Calculated properties

amorphous SiBCN containing 8 atomic percent hydrogen (modeled as Si28B24N54C8H10), one Xe atom, at the minimum-energy site of one simulation cell, centre 2.94 Å from the closest atom of the guest-free glass, closest contact Xe···H = 2.95 Å / r²SCAN on r²SCAN+rVV10 geometries (remark: not checked against measurements; the glass is a bond-switching model) / solution energy (from the free gas, negative if bound) -0.18 eV
WN (Pm-3m, #221), Ir_W, element-rich limits at μi = μi(pure element) or where a vacancy formation energy reaches zero, other compounds neglected / RPBE on r²SCAN geometries (remark: not checked against measurements) / solution energy (W-rich, Ir from bulk Ir) 2.13 eV / solution energy (N-rich, Ir from bulk Ir) 1.65 eV